Simulation summary

cubic palladium diselenide
functional: r2SCAN meta-GGA
net magnetic moment: 0.00 μB/atom

Cu2ZrS4 in P-3m1
functional: r2SCAN meta-GGA
net magnetic moment: 0.00 μB/atom

rubidium cadmium bromide in Pnma, #62
functional: r²SCAN+rVV10
volume: 30.8 Å³/atom

Na$_2$Ca$_5$I$_{12}$ in P-1, #2
functional: Boltzmann equation in r²SCAN
share of the lattice thermal conductivity that is tunnelling between modes at 300 K by the Boltzmann equation in r2SCAN: 26 %
mean lattice thermal conductivity in r2SCAN at 300 K: 0.45 W/(m K)
ratio of the best direction's lattice thermal conductivity to the worst's at 300 K by the Boltzmann equation in r2SCAN: 2.56
lattice thermal conductivity in its worst direction at 300 K by the Boltzmann equation in r2SCAN: 0.24 W/(m K)
mean width of the phonons, as a share of their frequency, at 300 K by the Boltzmann equation in r2SCAN: 5.7 %

NaZn$_4$P$_3$ in R-3m, #166
functional: r2SCAN meta-GGA
formation energy: -0.39 eV/atom

CsNaPb$_2$Te$_3$ in R3m, #160
functional: r2SCAN meta-GGA
remark: without LO-TO splitting
highest zone-center phonon frequency: 234 cm-1

Lu2Cd3Sn3 in Fmmm, wavelength: 633, thickness: 10
functional: r²SCAN, for the best-conducting or the mean polarisation
energy of the lowest plasmon for the best-conducting or the mean polarisation: 13.21 eV

SrHgCl$_4$ in I-42m, #121
functional: r²SCAN+rVV10
formation energy: -1.80 eV/atom